DFT results

With r2SCAN+rVV10, we obtain for In<sub>2</sub>SnAs<sub>3</sub> [Imm2] an enthalpy of formation of -0.18 eV atom⁻¹.

Calculations on NaYbSe<sub>2</sub> [P6<sub>3</sub>/mmc] with r2SCAN+rVV10 yield an enthalpy of formation of -1.75 eV atom⁻¹.

Calculations on Zr<sub>2</sub>CuAl<sub>3</sub> [P6/mmm] with r2SCAN yield an enthalpy of formation of -0.50 eV atom⁻¹.

With r2SCAN, we obtain for Y<sub>2</sub>Ni<sub>16</sub>Ga [R3m] an enthalpy of formation of -0.21 eV atom⁻¹.

Calculations on tetragonal KN<sub>3</sub> with r2SCAN yield an enthalpy of formation of -0.19 eV atom⁻¹. Experiment gives it a formation enthalpy of -0.33 kcal/mol.

Calculations on Sr<sub>3</sub>SnN [Cmmm] with r2SCAN+rVV10 yield an enthalpy of formation of -0.81 eV atom⁻¹.

With r2SCAN, we obtain for Y2Ag2GeSi [P-6m2] an enthalpy of formation of -0.62 eV atom⁻¹.

Calculations on BaZnSe<sub>2</sub> [Pnma] with r2SCAN+rVV10 yield an enthalpy of formation of -1.56 eV atom⁻¹.

Calculations on RbDy<sub>2</sub>Cl<sub>7</sub> [Pnma] with r2SCAN+rVV10 yield an enthalpy of formation of -2.68 eV atom⁻¹.

Calculations on Y3Ni11Ge4 [P63/mmc] with r2SCAN yield an enthalpy of formation of -0.40 eV atom⁻¹.

With r2SCAN, we obtain for Ra2NbF8 [Cm] an enthalpy of formation of -3.75 eV atom⁻¹.

With r2SCAN, we obtain for Ti2PtAl [F-43m] an enthalpy of formation of -0.80 eV atom⁻¹.

Calculations on Ba<sub>3</sub>MgRuIrO<sub>9</sub> [P-3m1] with r2SCAN yield an enthalpy of formation of -2.24 eV atom⁻¹.

Calculations on V<sub>2</sub>Co<sub>2</sub>Au [P4/mbm] with r2SCAN yield an enthalpy of formation of -0.03 eV atom⁻¹.

Calculations on Sr(OH)At [Pnma] with r2SCAN yield an enthalpy of formation of -1.94 eV atom⁻¹.

With r2SCAN, we obtain for V<sub>2</sub>Rh<sub>3</sub>Pt<sub>3</sub> [Pmmm] an enthalpy of formation of -0.48 eV atom⁻¹.

With r2SCAN+rVV10, we obtain for V<sub>4</sub>MoSe<sub>9</sub>S [R3m] an enthalpy of formation of -0.85 eV atom⁻¹.

With r2SCAN, we obtain for Ba<sub>3</sub>MgTiWO<sub>9</sub> [P6<sub>3</sub>mc] an enthalpy of formation of -3.13 eV atom⁻¹.

With r2SCAN+rVV10, we obtain for AgTeI<sub>3</sub> [P1] an enthalpy of formation of -0.12 eV atom⁻¹.

Calculations on InMnS7Y3 [P63] with r2SCAN yield an enthalpy of formation of -1.81 eV atom⁻¹.

Calculations on Hf<sub>2</sub>ZrIr [P4/mmm] with r2SCAN yield an enthalpy of formation of -0.51 eV atom⁻¹.

With r2SCAN, we obtain for Mg4Ga5Al2 [P2/m] an enthalpy of formation of -0.06 eV atom⁻¹.

With r2SCAN, we obtain for Bi2CuO4 [I4cm] an enthalpy of formation of -1.07 eV atom⁻¹.

With r2SCAN, we obtain for Zr<sub>3</sub>Mn<sub>2</sub>Fe [P4/mmm] an enthalpy of formation of -0.02 eV atom⁻¹.